We ran r2SCAN+rVV10 on Dy₂Mn₁₂P₇ [P-6, #174] and found that its formation energy is -0.79 eV/atom.
We ran DFT-PBEsol on BaMg₄Ge₂ [P4₂/mnm, #136] and found that its formation energy is -0.36 eV/atom.
When CsNd₂Ag₃Te₅ [Cmcm, #63] is calculated with r2SCAN+rVV10, the formation energy is -1.07 eV/atom.
When ordered In₀.₅Al₀.₅Se [I4/mcm, #140] is calculated with DFT-r2SCAN, the formation energy is -0.85 eV/atom.
When Ca₃In₂Ge₃O₁₂ garnet is calculated with DFT-r2SCAN, the formation energy is -2.42 eV/atom.
We ran r2SCAN+rVV10 on CdI2 [I-42d] and found that its formation energy is -0.68 eV/atom. Experimentally, CdI2 (phase not stated) has a formation enthalpy of -48.6 kcal/mol (298 K).
When ordered InSe₀.₅S₀.₅ [R3m, #160] is calculated with optB86b-vdW, the formation energy is -0.51 eV/atom.
We ran DFT-r2SCAN on CaB₂O₆ [Immm, #71] and found that its formation energy is -1.98 eV/atom.
When Li₁₂MgFe₃(HPO₄)₄(PO₄)₄ [P-1, #2] is calculated with r2SCAN+U, the formation energy is -2.38 eV/atom.
We ran DFT-r2SCAN on Ca3SiO5 [I4/mcm] and found that its formation energy is -3.24 eV/atom. In the lab, Ca3SiO5 (phase not stated) shows a formation enthalpy of -688.1 kcal/mol (single crystal, 298 K).
When NiRh₃B₃ [R-3, #148] is calculated with DFT-r2SCAN, the formation energy is -0.34 eV/atom.
We ran r2SCAN+rVV10 on W₅N₆ [P6₃/mcm, #193] and found that its formation energy is -0.58 eV/atom.
We ran DFT-r2SCAN on Y₁₃Mg₂ [C2/m, #12] and found that its formation energy is 0.03 eV/atom.
We ran DFT-r2SCAN on ScAl₂CON [R-3m, #166] and found that its formation energy is -1.81 eV/atom.
When Zr₂Co₂Al [Immm, #71] is calculated with DFT-r2SCAN, the formation energy is -0.38 eV/atom.
We ran r2SCAN+U on LiMg₃VO₅ [Cm, #8] and found that its formation energy is -2.81 eV/atom.
We ran DFT-r2SCAN on TiAu₄ [I4/m, #87] and found that its formation energy is -0.30 eV/atom.
When Hg4TeSe3 [Pmm2] is calculated with r2SCAN+rVV10, the formation energy is -0.21 eV/atom.
When ilmenite-type KSbO₃ is calculated with r2SCAN+rVV10, the formation energy is -1.83 eV/atom.
When Cu₃TaS₄ [I-42m, #121] is calculated with DFT-r2SCAN, the formation energy is -0.66 eV/atom.
We ran DFT-r2SCAN on HfTe [P-6m2, #187] and found that its formation energy is -0.77 eV/atom.
When Na₂ReO₃ [C2/m, #12] is calculated with DFT-r2SCAN, the formation energy is -1.70 eV/atom.
We ran r2SCAN+rVV10 on InSbS₃ [Pnma, #62] and found that its formation energy is -0.56 eV/atom.
When Heusler Ni2NbGa [Fm-3m] is calculated with DFT-PBEsol, the formation energy is -0.38 eV/atom.